First-principles data

Formula; Space group; System; Method; Mean nearest-neighbour (NN) spacing [Å]; Extent of the slab's atomic coordinates along the surface normal [Å]; Shortest nearest-neighbor distance [Å]
WGeSi(110) slab; I4mm; slab thickness = 11.5 Å; DFT-PBEsol; 2.554; 9.559; 2.484
zinc-blende gallium antimonide(110) slab; -; slab thickness = 8.8 Å; DFT-PBE; 2.677; 7.170; 2.665